Simulation summary

Formula & Space group & Case & Functional & Remark & NQCC of ¹¹⁵In [MHz] & Spin-up minus spin-down electron count in the atom's Voronoi cell [electrons] \\
\hline
bixbyite In2O3 & Ia-3 & Ca on In's site, charge 0, spin 1/2, on the In site with 6 O at a mean 2.18 Å, about C1 symmetry, nucleus: In with 6 O at 2.13 to 2.20 Å, 2.16 Å from the atom with the most spin & PBEsol on HSE06 geometries & a lower, rearranged state exists & -83.9 & -0.006 \\